compound & system & functional & remark & shortest bond from adsorbate C to surface Ir [Å] & C-O bond length within the adsorbate [Å] \\
\hline
CO on C-precovered Ir(111) (3.9 C/nm²) & surface cell area 1.03 nm² & rev-vdW-DF2 & the search may have missed a lower arrangement of the layer & 1.85 & 1.15 \\